First-principles data

1. α-cristobalite SiO2(101) with 4.9 single silanols per nm², band of the O-H stretch of hydrogen-bonded OH bonded to Hf and Si (one mode per cell) at the reacting site after the step O-H* + HfI4 → O-HfI3* + HI, 1.6 nm² cell: rev-vdW-DF2 (remark: the product may have lower forms) mean length of the bonds involved in the stretch 0.992 Å
2. hydroxylated monoclinic HfO2(-111), with 2.3 terminal OH and 2.3 bridging OH per nm², band of the antisymmetric Si-Cl stretch of Cl bonded to Hf and Si (mixed with the antisymmetric Hf-O stretch of O bonded to three Hf and Si; one mode per cell) at the reacting site after the step O-H* + Si2Cl6 → O-Si(SiCl3)Cl2* + HCl (SiCl3 = trichlorosilyl), 1.3 nm² cell: rev-vdW-DF2 (remark: the product may have lower forms) mean length of the bonds involved in the stretch 2.239 Å